ordered VW2.5Mo2.5 (space group C2/m), neutral vanadium vacancy, 36-atom cell, from the pure elements / DFT (PBEsol) / defect formation energy: 3.97 eV
YMn2B2 (space group I4/mmm), neutral Mn-on-Y antisite, 25-atom cell, from the pure elements / optB86b-vdW (remark: doubtful: it includes the strain energy of another functional's geometry) / defect formation energy: 3.44 eV